Simulation summary

| crystal | symmetry | system | functional | energy relative to the unstrained cell [meV/atom] | mean in-plane stress, positive in tension [GPa] |
|---|---|---|---|---|---|
| Ag2TeI4 | I4/m | ε_biax = -1.6% in the (100) plane | DFT (r2SCAN) | 1.771 | -0.484 |